First-principles data

Formula  Space group  Case  Theory  Remark  Result
TlPI₄  Cmmm  -  revPBE+D3(BJ)  -  lowest zone-center optical phonon frequency (negative if imaginary) -101.2 1/cm
Ga3AlAs4  P3m1  +1.5% uniaxial strain along [0001], other dimensions held  PBEsol  -  lowest zone-center optical phonon frequency (negative if imaginary) 47.92 1/cm
hexagonal La2O3  P-3m1  +1.5% uniaxial strain along [1-100], other dimensions held  MACE-MPA-0 (machine-learned potential)  -  lowest zone-center optical phonon frequency (negative if imaginary) 88.84 1/cm
wurtzite GaAs  -  +1.2% [0001] uniaxial strain  GFN1-xTB (tight binding)  -  lowest zone-center optical phonon frequency (negative if imaginary) 48.36 1/cm
YTeCl  P6₃mc  -  PBE+D3(BJ)  -  lowest zone-center optical phonon frequency (negative if imaginary) 35.44 1/cm; average high-frequency dielectric constant 6.641; direction-averaged n(0) 2.577; ne − no -0.369
B₂NP  C2/m  -  PBE+D3(BJ)  -  lowest zone-center optical phonon frequency (negative if imaginary) 46.91 1/cm
CdZn₅STe₅  P3m1  -  PBEsol  -  lowest zone-center optical phonon frequency (negative if imaginary) 23.39 1/cm
lithium titanium oxide (Li₂TiO₃)  Immm  -  PBEsol  -  lowest zone-center optical phonon frequency (negative if imaginary) -179.4 1/cm; average high-frequency dielectric constant 5.452; direction-averaged n(0) 2.335
MgCl2  -  sheet, on the lattice of MgBr2  PBEsol  -  lowest zone-center optical phonon frequency (negative if imaginary) 147.2 1/cm
Mg8Se2Te3S3  Pm  -  MACE-MPA-0 (machine-learned potential)  -  lowest zone-center optical phonon frequency (negative if imaginary) 39.05 1/cm
KGe₂Br₅  I4/mcm  -  PET-OMat-S (machine-learned potential)  -  lowest zone-center optical phonon frequency (negative if imaginary) -88.34 1/cm
Ga₂B₂N₃P  P3m1  -  PET-OMat-S (machine-learned potential)  -  lowest zone-center optical phonon frequency (negative if imaginary) 65.99 1/cm
ScPbAsI₂  P-6m2  -  optB88-vdW  -  lowest zone-center optical phonon frequency (negative if imaginary) -93.36 1/cm
WMoS₂Se₂  Pm  -  MACE-MPA-0+D3(BJ) (machine-learned potential)  -  lowest zone-center optical phonon frequency (negative if imaginary) 24.15 1/cm
barium iron tin oxide (Ba₂FeSnO₆)  P4/mmm  -  MACE-MPA-0 (machine-learned potential)  -  lowest zone-center optical phonon frequency (negative if imaginary) 89.02 1/cm
CsCl-type CoSi  Pm-3m  +2.4% equibiaxial strain in (111)  PBE  -  lowest zone-center optical phonon frequency (negative if imaginary) 209.5 1/cm
ruthenium boride (Ru₂B₃)  P6₃/mmc  -0.5% equibiaxial strain in (0001)  PET-MAD-S 1.6 (machine-learned potential)  -  lowest zone-center optical phonon frequency (negative if imaginary) 107.0 1/cm
KSbS₂  R-3m  -  MACE-MPA-0+D3(BJ) (machine-learned potential)  -  lowest zone-center optical phonon frequency (negative if imaginary) 58.35 1/cm
hafnium zirconium titanium oxide (Hf₂ZrTiO₈)  P-42m  -  LDA  -  lowest zone-center optical phonon frequency (negative if imaginary) 109.9 1/cm; average high-frequency dielectric constant 5.670; direction-averaged n(0) 2.381; ne − no -0.002
Mg4SSe2Te  Amm2  -  LDA  -  lowest zone-center optical phonon frequency (negative if imaginary) 44.82 1/cm; average high-frequency dielectric constant 4.933; direction-averaged n(0) 2.221
ordered Sn₀.₅Si₀.₅C  P6₃mc  -2.4% biaxial strain in (0001), no Poisson relaxation  PBE  -  lowest zone-center optical phonon frequency (negative if imaginary) 81.37 1/cm
SnTiO₂Se  Pmm2  -  SevenNet-0 (machine-learned potential)  doubtful: it relaxed to a cell whose proportions differ from the given one's by over 8%  lowest zone-center optical phonon frequency (negative if imaginary) -121.2 1/cm
Ba2HfO4  I4/mmm  -2% uniaxial strain along [001]  PET-OMat-S (machine-learned potential)  -  lowest zone-center optical phonon frequency (negative if imaginary) 85.70 1/cm
Nb3MoN4  P-6m2  -  PET-OMat-S (machine-learned potential)  -  lowest zone-center optical phonon frequency (negative if imaginary) 126.7 1/cm